Simulation summary

FeIr3 [Pm-3m] | PET-OMat-S (machine-learned potential) (remark: not the ground state) | polycrystalline longitudinal sound velocity 4.384 km s⁻¹ | speed of sound (shear waves, polycrystal) 2.913 km s⁻¹ | Debye temperature from elastic wave velocities 394.3 K
TaW3N4 [P-3m1] | PBE | DOS within ~0.2 eV of E$_F$ 0.298 states/eV per atom
Cd$_3$Zn$_3$S$_5$Se [#156], uniaxially strained by +3% along [11$\bar{2}$0] | LDA | orientationally averaged effective hole mass (harmonic average) 0.302 mₑ | total energy per atom referenced to zero strain 3.914 meV atom⁻¹ | tension-positive uniaxial stress 1.902 GPa
ReSTe [#187], external pressure of 4 GPa | PBE+D3(BJ) | net spin moment 0.09 Bohr magnetons per atom
ScAlN$_2$ [#166] | PBE | m$_e$* 0.37 mₑ
cubic potassium niobium oxide, [111] axis strained by +2.4%, remaining dimensions unchanged | LDA | total energy per atom referenced to zero strain 7.268 meV atom⁻¹ | tension-positive uniaxial stress 7.659 GPa
Ta3Nb2C5 [C2/m] | PBE | V/N 11.2 Å³/atom
Hf$_4$VC$_5$ [#166] | PET-OMAD-S (machine-learned potential) | C$_{44}$ 195.0 GPa
ScGaAl2N4 [Pm], -0.8% biaxial strain in the (001) plane | PBE | length of lattice vector a 5.159 Å | unit-cell parameter b 3.218 Å | c 5.671 Å | density 3.964 g/cm3 | mean nearest-neighbour distance 1.925 Å | shortest Sc nearest-neighbour distance 2.024 Å
Si$_5$GeN$_8$ [#6], +3% biaxial strain in (001), no Poisson relaxation | r2SCAN | orientationally averaged effective hole mass (harmonic average) 1.060 mₑ | half-trace of the in-plane stress tensor (compression negative) 15.58 GPa
YSeH [#187] | LDA | calculated E$_g$^dir 1.740 eV
MgCd2S3 [P63mc], at 4.5 GPa | r2SCAN | volumetric strain -6.266 %
BiRuO$_3$ [#161] | PET-OMat-S (machine-learned potential) | wavenumber of the lowest-lying optical phonon at the Brillouin zone centre (negative if imaginary) 80.77 cm^-1
W$_3$MoO$_{12}$ [#75] | PBE | V/N 14.2 Å³/atom
In$_3$AlO$_6$ [#146] | PBE | formation enthalpy -1.85 eV/atom
YScN2 [P4/mmm], +1% uniaxial strain along [110] | PBEsol | length of lattice vector a 3.328 Å | c 4.666 Å | density 5.201 g/cm3 | mean nearest-neighbour distance 2.333 Å | shortest Y nearest-neighbour distance 2.333 Å | longest Y–X distance (X = first-shell neighbor) 2.368 Å
MgCrO$_4$ (magnesium chromate) [#63] | r2SCAN0 | calculated E$_g$ 4.66 eV
MoVSe$_4$ [#187], using the MoVS$_4$ cell parameters | LDA | DOS within ~0.2 eV of E$_F$ 0.505 states/eV per atom | maximum spin magnetic moment on a single atom 0.000 μ_B
Mg6CdZnO8 [P4/mmm], +2% uniaxial strain along [001] | PBEsol | V/N 10.1 Å³/atom
LaI$_2$ (lanthanum diiodide) [#139] | PBE+D3(BJ) (remark: without LO-TO splitting) | highest phonon wavenumber at q = 0 (without LO–TO splitting) 125 cm^-1
TiTaSiGe [#59], ε$_{biax}$ = +1.2% in the (100) plane | PBE | V/N 16.1 Å³/atom
Bi$_4$Te$_3$Se$_3$, 2D slab, isotropic in-plane strain of +0.75% | RPBE | valence band maximum below the vacuum level 5.34 eV
δ-gallium(II) selenide [#186], ε$_{biax}$ = +2.4% in the (0001) plane | PBE+D3(BJ) | total energy per atom referenced to zero strain 9.191 meV atom⁻¹ | half-trace of the in-plane stress tensor (compression negative) 2.403 GPa
K$_2$Co$_2$P$_2$O$_9$ [#2] | PBE+U | maximum spin magnetic moment on a single atom 2.960 μ_B
ZrTiSi$_2$ [#65] | r2SCAN (remark: doubtful: it includes the strain energy of another functional's geometry) | formation enthalpy -0.51 eV/atom
LaPd$_2$Si$_2$ [#139], using the LaMn$_2$Si$_2$ cell parameters | r2SCAN | DOS within ~0.2 eV of E$_F$ 0.662 states/eV per atom
InAl$_2$P$_3$ [#119], using the InAl$_2$As$_3$ cell parameters | LDA | wavenumber of the lowest-lying optical phonon at the Brillouin zone centre (negative if imaginary) 91.58 cm^-1 | one-third of the trace of the high-frequency dielectric tensor 9.758
B1 cadmium(II) oxide | PBE+D3(BJ) | density 8.077 g/cm3 | mean nearest-neighbour distance 2.363 Å | length of lattice vector a 4.727 Å | ⟨d$_{NN}$⟩ (Cd site, 2-fold coordination) 2.363 Å; vs experiment: density 8150 kg/m³ (cubic, 298 K), a = 4.695 Å (298 K)
TcO$_2$ (technetium dioxide) [#136] | PBEsol | DOS within ~0.2 eV of E$_F$ 0.628 states/eV per atom | E − E(P21/c) 46.87 meV atom⁻¹
Sr$_2$ZrSnO$_6$ [#87], ε$_{biax}$ = +2.25% in the (001) plane | PET-MAD-S 1.6 (machine-learned potential) | V/N 14.1 Å³/atom
TaWSe$_4$ [#187] | PBE+D3(BJ) | length of lattice vector a 3.363 Å | c 12.55 Å | density 9.197 g/cm3 | mean nearest-neighbour distance 2.565 Å | shortest Ta nearest-neighbour distance 2.582 Å | longest Ta–X distance (X = first-shell neighbor) 2.582 Å; vs experiment: W0.50Ta0.50Se2 (alloy, CdCl2 type, R-3m): density 8.999 g/cm³ (powder, X-ray density)
Al6PAs4Sb [R3] | PBE | density 3.535 g/cm3 | mean nearest-neighbour distance 2.462 Å | length of lattice vector a 7.055 Å | c 20.09 Å | ⟨d$_{NN}$⟩ (Al site, 4-fold coordination) 2.502 Å